DFT results

Compound & Space group & System & experiment & Method & Remark & Result \\
\hline
Cu4Ag2PtNi & P4/mmm, no. 123 & - & - & EAM (force field) & - & volume per atom 13.6 A^3/atom \\
Sn3Zn2HgP6 & P-4m2, no. 115 & under biaxial strain of -3% in the (001) plane & - & PET-OMat-S (machine-learned potential) & - & ΔE vs. the undeformed cell 13.29 meV/atom; direction-averaged in-plane stress σ_ip (positive for tension) -2.994 GPa \\
V2Ga3As3 & R32, no. 155 & - & - & PET-OMat-S (machine-learned potential) & - & C11 112.1 GPa; C12 119.5 GPa; C13 52.49 GPa; C33 185.6 GPa; C44 42.45 GPa \\
NbTa2TiC4 & P2/m, no. 10 & under biaxial strain of +1.5% in the (001) plane & - & DFT (PBEsol) & - & calculated VBM–CBM gap 0.00 eV \\
GeBiSb3Te7 & P3m1, no. 156 & - & - & PET-OMat-S (machine-learned potential) & doubtful: it includes the strain energy of another functional's geometry & ΔH_f -0.14 eV per atom \\
10H-ZnS & P63mc & -2.4% uniaxial strain along [0001] & unstrained ZnS (zincblende, F-43m): band gap = 3.8 eV (direct) & r2SCAN meta-GGA & - & calculated direct gap E_g,dir 2.545 eV \\
FeMnNb2 & P4/mmm, no. 123 & - & - & DFT (PBEsol) & - & volume per atom 13.8 A^3/atom \\
TiSiC2 & P63mc, no. 186 & under biaxial strain of +0.8% in the (11-20) plane & - & DFT (PBE) & without LO-TO splitting & highest optical phonon frequency at Γ 767 cm-1 \\
MoSSe & - & two-dimensional (2D) nanosheet, strained +1% along both in-plane axes & - & rSCAN & - & harmonic mean of the directional hole effective masses 2.742 m_0; ΔE vs. the undeformed cell 2.820 meV/atom; average in-plane stress σ_2D (+ tensile, − compressive) 1.533 N/m \\
rock-salt ScN & Fm-3m, no. 225 & - & band gap = 0.9 eV & SCAN & - & calculated VBM–CBM gap 0.31 eV \\
MoTeSe & R3m & +2% biaxial strain in the (0001) plane & - & MACE-MPA-0+D3(BJ) (machine-learned potential) & - & ΔE vs. the undeformed cell 7.786 meV/atom; direction-averaged in-plane stress σ_ip (positive for tension) 2.800 GPa \\
CoMn & Pm-3m, no. 221 & - & - & optB86b-vdW & - & total magnetic moment per atom 2.00 μB per atom \\